DFT results

Q: What does r2SCAN+D3(BJ) give for TaTiVSnS8 (#10)?
A: The total magnetic moment per atom is 0.2 μ_B/atom.

Q: What does MACE-MPA-0 (machine-learned potential) give for K2TeBr4I2 (#12)?
A: The cell volume per atom is 41 Å^3/atom.